First-principles data

Ta substituting for Sc in Sc2TiRh5B2 (space group P4/mbm) (1 in 8) was studied in MACE-MPA-0 (machine-learned potential), where its energy of substitution equals 1.6 eV. F replacing S (F_S) (4-fold site) in Chevrel-phase Mo₃S₄ (1 in every 16 substituted) was studied in optB88-vdW (remark: doubtful: it includes the strain energy of another functional's geometry), where its energy of substitution equals -0.9 eV. O replacing N (O_N) in rhombohedral dicalcium nitride (space group R3̄m) (1 in every 16 substituted) was studied in HSE06, where its energy of substitution equals -3.8 eV. Within HSE06, Ir substituting for Pt (11-fold site) in Pt5SnP (space group P4/mmm) (1 in 20) is found to have an energy of substitution of 0.1 eV.